Simulation summary

At the DFT (r2SCAN) level, the (001) surface of MgSc6Ir5 [Immm] (6.9 Å film) shows a surface energy of 1.87 J/m2.
According to PBEsol+DMFT, GaAl9Mn3 [C2/m, no. 12] (intermediate pair) has a long-time d-shell moment in the paramagnet (maximum over sites) of 1.030 μB and a max. instantaneous d moment of 2.158 μB.
According to r²SCAN+SOC, FeScSi [P-62m, no. 189] has a calculated E_gap of 0.00 eV.
According to DFT (PBEsol), the (110) surface of Sc3CuO [Cmcm] (6.3 Å film) has a surface energy of 1.55 J/m2.
According to hybrid DFT (HSE06), AlWMoTa [I4/mmm, no. 139] has a calculated E_gap of 0.00 eV.
At the DFT (r2SCAN) level, Ag4BaSb2 [P4_2/mnm, no. 136] shows a density of states N(E) averaged over approximately EF ± 0.4 eV of 0.216 states/eV per atom.
At the DFT (PBEsol) level, the (100) surface of Pt4Ni3Sn [I4/mmm] (5.8 Å film) shows a calculated E_gap of 0.00 eV.
At the DFT (r2SCAN) level, a (110) film of CoV (about 10 Å thick, with Fe for the outermost Co) (remark: doubtful) shows a density of states N(E) averaged over approximately EF ± 0.2 eV of 0.814 states/eV per atom, a spin polarisation near the Fermi level of 21.28 % and a largest on-site spin moment of 1.874 μB.
According to PET-OMAD-S+D3(BJ) (machine-learned potential), Cs4TeSe5 [Cm, no. 8] has a formation energy of -0.89 eV atom⁻¹.
According to DFT (PBEsol), MgSc6In [P4/mmm] has a density of states N(E) averaged over approximately EF ± 0.4 eV of 1.492 states/eV per atom.
According to rev-vdW-DF2, PtLaGe3(100) surface [P2/m, no. 10] (12.7-Å-thick slab) (remark: doubtful: it includes the strain energy of another functional's geometry) has a surface energy of 1.14 J/m2.
At the rev-vdW-DF2 level, a sheet of 2H-vanadium disulfide (1-layer) shows a density of states N(E) averaged over approximately EF ± 0.2 eV of 0.501 states/eV per atom, a spin polarisation near the Fermi level of -24.96 % and a largest on-site spin moment of 0.793 μB.
At the DFT (PBEsol) level, Cu5Rh2(110) surface [C2/c, no. 15] (8.3-Å-thick slab) shows a WF of 4.90 eV.
According to rVV10, La2SeSTe4 [Amm2, no. 38] has a density of states N(E) averaged over approximately EF ± 0.2 eV of 0.176 states/eV per atom.
At the DFT (r2SCAN) level, SnRh6Mo [P4/mmm, no. 123] shows an atomic volume of 14.6 A^3/atom.
At the hybrid DFT (HSE06) level, a neutral missing manganese atom in a sheet of Mn3RhTe8 (36-atom host supercell) shows a density of states N(E) averaged over approximately EF ± 0.4 eV of 0.298 states/eV per atom, a spin polarisation near the Fermi level of 33.17 %, a total spin moment per cell of 23.28 μB and a largest on-site spin moment of 3.783 μB.
According to DFT (r2SCAN), the (11-20) surface of ScPbIO6 [P312] (10.7 Å film) has a surface energy of 1.06 J/m2.
At the DFT (PBEsol) level, the (001) surface of Mg5In6Al [Immm] (6.8 Å film) shows a density of states N(E) averaged over approximately EF ± 0.2 eV of 0.565 states/eV per atom.
At the PET-OMAD-S (machine-learned potential) level, Nb4TaGe3(100) surface [I4/mcm, no. 140] (10.1-Å-thick slab) shows a surface energy of 2.40 J/m2.
At the rVV10 level, a sheet of W2S3Te [Cm] (3 layers) shows a cleavage energy Ecl of 0.56 J/m2.
According to DFT (PBEsol), Cu4AgTb [F-43m, no. 216] has a spin polarisation near the Fermi level of -68.88 % and a largest on-site spin moment of 5.929 μB.
According to DFT-LDA, Al3Fe2Si [Fd-3m, no. 227] (remark: doubtful: it includes the strain energy of another functional's geometry) has a formation energy of -0.43 eV atom⁻¹.
According to DFT (r2SCAN), Ba3Au [R-3m] has a formation energy of -0.40 eV atom⁻¹.
At the DFT (r2SCAN) level, Pd2Ba2Se3S [Pm, no. 6] shows a bulk elastic modulus of 40 GPa.